With r²SCAN with semicore states, we obtain for an O atom (bonded to 3 Ga at 1.91 to 1.95 Å) in amorphous Ga-Zn oxide (Ga:Zn = 5:1) (defect-free, quenched sample 1) (remark: such values missed their lab check; a learned potential made the glass; the sign means little, as η is near 1) a quadrupole coupling C_Q of ¹⁷O of 3.62 MHz.
Calculations on the reaction NiClBr(g) + e⁻ → NiBr⁺(g) + Cl⁻(g) + e⁻ with B2GP-PLYP-D3(BJ)//ωB97X-D3(BJ) (remark: not checked against measurements; a ground state's spin is unsure) yield a thermochemical threshold energy at 0 K of 9.23 eV.
Calculations on the reaction Ru(tmm)(CO)3 → Ru(tmm)(CO)2* + CO (Ru(tmm)(CO)3 = tricarbonyl(trimethylenemethane)ruthenium) at a full inhibitor layer of butanal (bound by butanal → C4H8O*; 0.9 per nm²) on amorphous Si3N4 with 4.3 NH2 and 4.3 NH per 100 Å² of surface (1.16 nm² supercell, gas pressure 10 Pa) with transition-state theory on rev-vdW-DF2//r²SCAN+rVV10 (remark: not checked against measurements; its edge-sharing tetrahedra may be unusually reactive; one patch of a glass that a learned potential made; the slab has a lower form; with estimated vibrations) yield a Arrhenius activation energy of desorption of the gaseous product (250 °C) of 0.24 eV and a log10 of the rate constant of desorption of the gaseous product in s⁻¹ (250 °C) of 11.9.
Calculations on the reaction FC6H4NH2 → C6H5FN* + H* (by N-H scission) on a-Al2O3 with an OH site density of 7.2 sites/nm² (1.11 nm² supercell, gas pressure 10 Pa) with transition-state theory on ωB97M-V//r²SCAN+rVV10 (remark: r2SCAN+rVV10 missed its lab check on sticking probabilities; one patch of a glass that a learned potential made; the slab has a lower form; with estimated vibrations) yield a log10 of the rate constant of the reaction from the adsorbed state in s⁻¹ (250 °C) of 0.5.
Calculations on a nearest-neighbor Fe_{i}–Sn_{Si} pair in diamond cubic Si (charge +1, spin 3/2, about C2v symmetry, nucleus: Sn with 4 Si at 2.53 to 2.61 Å and 1 Fe at 2.76 Å, part of the defect, 2.76 Å from the atom with the most spin) with DD-PBE0 on HSE06 geometries yield a net spin on the atom (in its Voronoi cell) of 0.061 electrons.
Calculations on a substrate-free layer, 1.24 nm thick, parallel to the (010) plane of orthorhombic TiSi2 (space group Fddd, no. 70) ([10-1] transport at 300 K, thickness of 18 atomic layers, both outermost layers Si, each 0.72 Å from the subsurface Ti layer as cut, lattice parameters ordered a < b < c) with RPBE on rescaled r²SCAN geometries (remark: not checked against measurements) yield a ballistic conductance per width (Fermi level shifted by -0.2 eV) of 8.38 G₀/nm, a ballistic conductance per width (Fermi level shifted by -0.1 eV) of 7.71 G₀/nm, a ballistic conductance per width (Fermi level shifted by +0.1 eV) of 7.02 G₀/nm and a ballistic conductance per width (Fermi level shifted by +0.2 eV) of 6.16 G₀/nm.
With r2SCAN meta-GGA, we obtain for interstitial O2 in a-InGaZnO with In:Ga:Zn = 2:1:1 (at a void-edge site hosting molecular O2 (S = 1) at q = 0, one O coordinated to Zn at 2.49 Å and the other to no metal) (remark: a learned potential made the glass; not checked against measurements, and a related check on crystals missed; one site in one model; in a larger cell the conduction band may take its electrons; includes a lasting rearrangement of the glass) a transition level below conduction band (-1/-2) of 0.54 eV.
With r²SCAN+rVV10, we obtain for Cr_{Mo} in 2H-MoSe2 (space group P6_3/mmc, no. 194) (remark: this charge state isn't settled) a Bader charge of the Cr atom (defect charge 0) of 1.03 e.
Calculations on dissociative electron ionisation of isolated FeH(CO)4 (products: FeH(CO)3, CO⁺, 2 e⁻) with ωB97M-V//ωB97X-D3(BJ) (remark: not checked against measurements) yield a thermochemical threshold energy at 0 K of 15.40 eV.
With ωB97M-V/SMD//B3LYP-D4 with no outer waters, we obtain for [Bi(H2O)8]³⁺(aq) + HPO4²⁻(aq) ⇌ [Bi(H2PO4)(OH)(H2O)4]⁺(aq) + 3 H2O (ligand, in any protonation state: phosphate) (remark: this method missed its lab check; the method's mean absolute error on like measurements is 8.1 log units) a log10 of the binding constant at 25 °C of 22.2 and a standard Gibbs energy of reaction at 25 °C of -127.0 kJ/mol.
With ωB97M-V without VV10//ωB97X-D3(BJ), we obtain for gaseous AsOBr (name: bromooxoarsenic) (remark: not checked against measurements) a mean static electronic polarizability of 8.15 Å³.
Calculations on a top Zr atom (originally bonded to 6 F) carrying 1 H (the surface has 1 F fewer) on β-ZrF4 (100) surface (surface area of 1.54 nm² per cell) with r²SCAN+rVV10 yield a Bader charge of the Zr atom of 2.82 e, an outward displacement of the Zr atom of -0.07 Å, a length of the Zr atom's shortest bond to the surface of 2.01 Å and a number of the Zr atom's remaining bonds to the surface of 4.
Calculations on Ir_{i} in monoclinic HfO2 (in the q = -1 charge state) with r2SCAN meta-GGA yield a Bader charge of Hf (one atom 2.8 Å from the defect's centre) of 2.58 e, a Bader charge of O (mean over 2 atoms 2.9 Å from the defect's centre, the lower in value of 2 sorts there) of -1.33 e, a Bader charge of O (one atom 2.9 Å from the defect's centre, the higher in value of 2 sorts there) of -1.29 e, a Bader charge of Hf (one atom 2.9 Å from the defect's centre) of 2.61 e, a Bader charge of O (one atom 3.0 Å from the defect's centre) of -1.35 e and a Bader charge of O (one atom 3.1 Å from the defect's centre) of -1.30 e.
With r²SCAN on r²SCAN+rVV10 geometries, we obtain for a Xe atom (bonded to Ru of the surface) of reacted XeF2 (split into Xe (on Ru) and 2 × F (on Ru)) on Ru(0001) slab with an ordered (2×2) overlayer of O adatoms in threefold hcp positions (¼ monolayer) (surface coverage 0.99 nm⁻²) (remark: other products may be lower) a Bader charge of Xe (ground state) of 0.10 e, a Bader charge of Xe (with the core hole, counting its charge) of 0.83 e and an adsorbate's gain of Bader electrons with the core hole (which overstates the charge transfer) of 0.33.
With a collision-limit estimate on ωB97M-V//PBE0-D3(BJ) with Lindemann falloff, we obtain for the gas-phase reaction Al(CH3CH(CH2)CH3)I2 → Al(CH3CHCH2)I2 + CH3 (remark: not checked against measurements) a log10 of an upper bound on the rate constant in s⁻¹ (300 °C, in 100 Pa of N2) of -10.9.
With ωB97M-V//ωB97X-D3(BJ), we obtain for the gas-phase dissociative ionization e⁻ + MoCl4(NCMe)2 → MoCl3(NCMe)2 + Cl⁺ + 2 e⁻ (NCMe: acetonitrile) (remark: not checked against measurements) a thermochemical threshold energy at 0 K of 15.76 eV.
Calculations on the reaction CH2NH* → CHNH* + H* on Mo(110) with harmonic transition-state theory on rev-vdW-DF2 (remark: this method missed its lab check on barriers) yield a log10 of the forward rate constant in s⁻¹ (200 °C) of 10.3, a log10 of the forward rate constant in s⁻¹ (300 °C) of 10.9, a log10 of the forward rate constant in s⁻¹ (400 °C) of 11.3, a log10 of the backward rate constant in s⁻¹ (300 °C, per site at unit coverages) of 4.5 and a log10 of the reaction probability per collision from the gas (300 °C) of 0.0.
Calculations on an ordered monolayer of the alcohol C12H26O (R-OH → RO* + H*, R = dodecyl, H* on a surface anion) on bare m-WO3(001) surface (grafting density 1.84 molecules/nm², 1 per simulation cell) with optB88-vdW on rev-vdW-DF2 geometries (remark: not checked against measurements; protons moved, so the layer isn't quite the equation's product) yield a reaction energy per molecule (from the uncoated surface and the gas, negative if favourable) of -2.42 eV.
With ωB97X-D3(BJ), we obtain for gaseous TiCpCl3⁺ (doublet, cation of: trichloro(cyclopentadienyl)titanium) a shortest Ti-C distance (center to ligand) of 2.420 Å, a longest Ti-C distance (center to ligand) of 2.475 Å, a shortest Ti-Cl distance (center to ligand) of 2.147 Å, a longest Ti-Cl distance (center to ligand) of 2.156 Å, a smallest Cl-Ti-Cl angle of 105 degrees and a largest Cl-Ti-Cl angle of 108 degrees.
Calculations on the aqueous cleavage of the Si-Cl bond of Si(OSiH3)3-Cl (a cluster model of SiO2 with leftover Cl) by F⁻ (3 further explicit waters, etchant at 1 mol/L, associative path) with LC-ωPBE-D3(BJ)/SMD//B3LYP-D4 (remark: this method missed its lab check; the change with temperature is unreliable; rough, as its top isn't a saddle) yield a log10 of the Eyring rate per bond in s⁻¹ (80 °C, 1 mol/L of etchant) of 3.8.
With HSE06 at r²SCAN's lattice, we obtain for H_{i} in 4H-SiC (4H polytype, charge +1, Cs symmetry, local vibrational mode: the highest of 3, mainly a stretch of C-H) a harmonic wavenumber of 2777 cm-1.
With DFT-LDA, we obtain for polar orthorhombic (Pca21) ZrO2 with Al on 6.25% of the cation sites, compensating vacancies on 1.56% of the O sites and uncompensated vacancies on 3.12% of the O sites (stress-free, one quasi-random Zr30Al2O61 cell, single domain, axis 1 the long one and 3 along the polarization as counted from fluorite) (remark: not checked against measurements) a piezoelectric constant d33 of -3.3 pm/V, a piezoelectric constant d31 of 2.4 pm/V, a piezoelectric constant d32 of -3.0 pm/V, a piezoelectric constant d15 of 0.5 pm/V, a piezoelectric constant d24 of 15.1 pm/V and a piezoelectric constant d33,f of a clamped film (along c) of -3.63 pm/V.
Calculations on a surface O atom (bonded to H and Si, and to Hf of the adsorbate; level with the adsorbate-free surface's top heavy atom) beside the adsorbed product of the step Hf-O-H* + SiCl4 → Hf-O-SiCl3* + HCl (earlier: HfCl4 binds at O-H and loses Cl as HCl, then H2O replaces the grafted group's Cl with OH, releasing HCl (three times)) on SiO2(101) (α-cristobalite, single SiOH: 4.9 nm⁻²) (surface coverage 0.61 nm⁻²) with HSE06 ΔSCF on r²SCAN+rVV10 geometries (remark: its lab check passed, but had no case like this; the product may have lower forms) yield a core-level O 1s binding energy (from the vacuum level of the adsorbate-free surface, calibrated to one measured line) of 539.77 eV and a core-level O 1s binding-energy shift (relative to the substrate's own line) of 1.82 eV.
With CCSD(T)//ωB97X-D3(BJ), we obtain for dissociative electron ionisation of an isolated CF2Br molecule into CFBr⁺, atomic fluorine and 2 outgoing electrons (remark: not checked against measurements) a thermochemical threshold energy at 0 K of 13.80 eV.
With HISS, we obtain for model 2 of the a-SiO2/a-InGaZnO4 interface with a nearby O vacancy and added N (d_int = 0.5 Å (in a-InGaZnO4, from interface #1)) (remark: one site in one model; includes a wider rearrangement of the stack; the same calculation in HSE06 missed its lab check) a transition level above valence band of amorphous InGaZnO4 (+3/0) of 1.35 eV.
With HSE06 ΔSCF on r²SCAN geometries, we obtain for an In atom (with a share of the trapped electrons; neighbours O at 2.16, 2.16, 2.21 and 2.28 Å; nearest metal In at 3.07 Å; 2.03 Å from the defect) at an O vacancy (charge 0; the missing O was bonded to 3 In and 1 Ga; nearest metals In at 1.8 Å, In at 2.0 Å, In at 2.2 Å, Ga at 2.4 Å and Ga at 3.3 Å) in amorphous InGaZnO4 (remark: not checked against measurements; a learned potential made the glass) a core-level In 3d binding-energy shift (relative to its element's mean in the defect-free film) of -0.39 eV.
With r²SCAN+rVV10, we obtain for a shorted capacitor of polar (Pca21) Hf0.5Zr0.5O2 (001) between Ti-ended TiN(111) electrodes (8 cation planes thick, ordered alloy, rock-salt TiN strained to fit the film, abrupt single-domain model, polarization counted from cubic fluorite, with 1 O removed for each outermost cation at its top interface, polarized toward the top interface, planes counted from the interface that the polarization points away from) (remark: not checked against measurements) an out-of-plane polar cation-anion offset in cation plane 2 of 0.24 Å, an out-of-plane polar cation-anion offset in cation plane 3 of 0.25 Å, an out-of-plane polar cation-anion offset in cation plane 4 of 0.25 Å, an out-of-plane polar cation-anion offset in cation plane 5 of 0.25 Å, an out-of-plane polar cation-anion offset in cation plane 6 of 0.25 Å and an out-of-plane polar cation-anion offset in cation plane 7 of 0.22 Å.
Calculations on the surface reaction Al(CH3)3Br* → Al(CH3)3* + Br* on the Al-terminated γ-TiAl(110) surface with RPBE//rev-vdW-DF2 (remark: only an estimate, as no saddle converged) yield an activation barrier from the adsorbed reactant of 0.39 eV.
With r2SCAN meta-GGA, we obtain for a free-standing 1.84 nm thick (110) film of CuAl2 (space group I4/mcm) (17 atomic layers, both faces Al-terminated and cut 1.35 Å above the next Al layer, with 4.9 H atoms/nm² adsorbed in an ordered layer on the top face, 300 K, current along [001]) (remark: not checked against measurements) a ballistic conductance per width (Fermi level shifted by -0.2 eV) of 15.5 G₀/nm, a ballistic conductance per width (Fermi level shifted by -0.1 eV) of 15.7 G₀/nm, a ballistic conductance per width (Fermi level shifted by +0.1 eV) of 16.5 G₀/nm and a ballistic conductance per width (Fermi level shifted by +0.2 eV) of 15.4 G₀/nm.
Calculations on a neutral Sc atom interacting with a neutral I atom in vacuum (lowest-lying state found, measured from the free-atom dissociation limit) with scalar-relativistic ωB97M-V (remark: not checked against measurements) yield an interaction energy (0.6 Å apart) of 1060.3 eV, an interaction energy (0.7 Å apart) of 630.1 eV, an interaction energy (0.8 Å apart) of 401.5 eV, an interaction energy (0.9 Å apart) of 269.0 eV, an interaction energy (1 Å apart) of 184.4 eV and an interaction energy (1.1 Å apart) of 126.4 eV.
Calculations on an O atom (bonded to 1 In and 3 Zn; 2.81 Å from the defect) at an O vacancy holding one H (charge +1; as H on metal; the missing O was bonded to 2 In and 2 Zn; nearest metals Zn at 1.8 Å, Zn at 2.3 Å, In at 2.5 Å, In at 2.6 Å and Zn at 2.8 Å) in In-Zn-O in the amorphous phase (In:Zn at. ratio 1:3) with HSE06 on r²SCAN geometries (remark: such values missed their lab check; a learned potential made the glass) yield a quadrupole coupling C_Q of ¹⁷O of 1.01 MHz.
Calculations on Ge in place of one Sc atom 2.6 Å below the Al/Sc-terminated Al3Sc(111) surface with BEEF-vdW on rescaled rev-vdW-DF2 geometries (remark: the same calculation in rev-vdW-DF2 missed its lab check on pure metals) yield a substitution energy (Ge taken from solid Ge, Sc returned to solid Sc) of 2.56 eV and a segregation energy (from the like site 4.9 Å deep, negative if this site is favored) of -0.46 eV.